Calculated properties

Ti6Fe7 in R-3m by PBEsol → density of states within about 0.4 eV of the Fermi level 1.156 states/eV per atom, spin polarisation near the Fermi level 1.50 %, largest spin moment on one atom 1.132 μB
Sc2Pt2Ge3 in Cmcm by HSE06 → density of states within about 0.4 eV of the Fermi level 0.297 states/eV per atom
hexagonal W3NbSe6Te2 in P-6m2, no. 187 by mBEEF → density of states within about 0.4 eV of the Fermi level 0.246 states/eV per atom
monoclinic Rh3IrMo8Nb4 in Cm, no. 8, +3% isotropic strain within the (001) plane by PBEsol → density of states within about 0.4 eV of the Fermi level 1.119 states/eV per atom, energy relative to the unstrained cell 42.68 meV/atom, mean in-plane stress, positive in tension 13.79 GPa
trigonal ZrV4S10 in P-3m1, no. 164, -3% isotropic strain within the (0001) plane by rev-vdW-DF2 → density of states within about 0.4 eV of the Fermi level 0.586 states/eV per atom, largest spin moment on one atom 0.020 μB, energy relative to the unstrained cell 15.06 meV/atom, mean in-plane stress, positive in tension -4.450 GPa
monoclinic Pt2SnHfS8 in P2/m, no. 10 by rVV10 → density of states within about 0.4 eV of the Fermi level 0.200 states/eV per atom, shear modulus (Hill average) 26.38 GPa, Young's modulus (Hill average) 66.60 GPa, Poisson's ratio (Hill average) 0.262
tetragonal InAgAuCo in I-4m2, no. 119, under 1.5 GPa by PBEsol → density of states within about 0.4 eV of the Fermi level 0.781 states/eV per atom, largest spin moment on one atom 1.198 μB
tetragonal Bi4SrO6Br2 in I4/mmm, no. 139 by optB86b-vdW → density of states within about 0.4 eV of the Fermi level 0.164 states/eV per atom